Calculated properties

| crystal | space group | system | theory | remark | result |
|---|---|---|---|---|---|
| ZrSnPtS6 | P3m1 | +2.25% shear strain between [11-20] and [1-100] | rev-vdW-DF2 | - | strain-induced change in total energy 1.928 meV per atom; σ_shear 1.283 GPa |
| CsRbLiInH6 | P3m1 | +0.8% biaxial strain in the (0001) plane | GGA-PBEsol | - | strain-induced change in total energy 0.302 meV per atom; average in-plane stress (tensile positive) 0.363 GPa |
| rock-salt PbTe | Fm-3m | +3.6% uniaxial strain along [111] | r²SCAN | - | strain-induced change in total energy 5.846 meV per atom; uniaxial stress (+ tensile, − compressive) 1.532 GPa |
| L12 TiCo3 | - | -3.6% isotropic strain within the (111) plane | MEAM (force field) | - | strain-induced change in total energy 39.80 meV per atom; average in-plane stress (tensile positive) -16.27 GPa |
| ordered ZnSn0.5Si0.5As2 | I-42m | +1.6% isotropic strain within the (001) plane | PET-OMAD-S (machine-learned potential) | - | strain-induced change in total energy 3.097 meV per atom; average in-plane stress (tensile positive) 1.324 GPa |
| tetragonal BaO2 | I4/mmm | uniaxial [100] strain of -1% | GAM | - | strain-induced change in total energy 0.638 meV per atom; uniaxial stress (+ tensile, − compressive) -1.005 GPa |
| LaPdCuZn | R3m | -3.6% biaxial strain in the (11-20) plane | HISS | doubtful | strain-induced change in total energy 22.59 meV per atom |
| Ga2AlN3 | I-4m2 | -0.75% isotropic strain within the (110) plane | DFT-LDA | - | strain-induced change in total energy 1.147 meV per atom; average in-plane stress (tensile positive) -2.094 GPa |
| Zn3WN4 | I-42m | biaxially strained by -3% in the (100) plane, cell otherwise fixed | GGA-PBEsol | doubtful: two programs disagree under PBEsol | strain-induced change in total energy 28.58 meV per atom |
| ZnIn2Se4 | P-42m | biaxially strained by +2% in the (001) plane, cell otherwise fixed | optB88-vdW+U | - | strain-induced change in total energy 5.060 meV per atom; average in-plane stress (tensile positive) 1.505 GPa |
| B1 ZnO | - | uniaxial [001] strain of -0.75% | PET-MAD-S 1.6 (machine-learned potential) | - | strain-induced change in total energy 0.226 meV per atom; uniaxial stress (+ tensile, − compressive) -1.062 GPa |
| TaIrSi | F-43m | uniaxial [111] strain of -3% | PET-MAD-S 1.6 (machine-learned potential) | - | strain-induced change in total energy 14.12 meV per atom; uniaxial stress (+ tensile, − compressive) -8.759 GPa |
| pyrite-type PbO2 | Pa-3 | +1.5% shear strain between [110] and [001] | PET-MAD-S 1.6+D3(BJ) (machine-learned potential) | - | strain-induced change in total energy 0.656 meV per atom; σ_shear 1.109 GPa |
| Sc2InAlN4 | Pm | +1% uniaxial strain along [010] | MACE-MPA-0 (machine-learned potential) | - | strain-induced change in total energy 0.566 meV per atom; uniaxial stress (+ tensile, − compressive) 1.324 GPa |
| B20 NiSi | P213 | uniaxial [001] strain of +1.2% | PET-MAD-S 1.6 (machine-learned potential) | - | strain-induced change in total energy -0.038 meV per atom; uniaxial stress (+ tensile, − compressive) -0.065 GPa |
| KLa2NbO6 | C2/m | +2% biaxial strain in the (001) plane | GGA-PBEsol | - | strain-induced change in total energy 7.334 meV per atom; average in-plane stress (tensile positive) 3.667 GPa |
| chalcopyrite ZnSnAs2 | - | biaxially strained by +1% in the (001) plane, cell otherwise fixed | DFT-LDA | - | strain-induced change in total energy 2.079 meV per atom; average in-plane stress (tensile positive) 1.356 GPa |
| ordered GaTe0.5S0.5 | P-3m1 | shear strain of +4.5% between the [1-100] and [0001] directions | PET-OMat-S+D3(BJ) (machine-learned potential) | - | strain-induced change in total energy 1.046 meV per atom; σ_shear 0.219 GPa |
| W2S3Te | P3m1 | +2% uniaxial strain along [11-20] | r2SCAN+D3(BJ) | - | strain-induced change in total energy 4.979 meV per atom; uniaxial stress (+ tensile, − compressive) 3.982 GPa |
| Al2PSb | R3m | -4.5% biaxial strain in the (10-10) plane, other dimensions held | r²SCAN | - | strain-induced change in total energy 58.30 meV per atom; average in-plane stress (tensile positive) -9.156 GPa |
| Hf2S3Se | Pm | -2.25% biaxial strain in the (100) plane | PET-MAD-S 1.6+D3(BJ) (machine-learned potential) | - | strain-induced change in total energy 11.59 meV per atom; average in-plane stress (tensile positive) -3.692 GPa |
| TaRu3Ge2 | P4/mmm | uniaxial [001] strain of -0.8% | GGA-PBEsol | doubtful | strain-induced change in total energy 0.642 meV per atom |
| ordered Sn0.125Si0.875 | P-4m2 | +0.5% isotropic strain within the (001) plane | GFN1-xTB (tight binding) | - | strain-induced change in total energy 0.395 meV per atom; average in-plane stress (tensile positive) 0.578 GPa |
| YWN3 | Pm | +1.2% isotropic strain within the (001) plane | r²SCAN | - | strain-induced change in total energy 2.909 meV per atom; average in-plane stress (tensile positive) 2.725 GPa |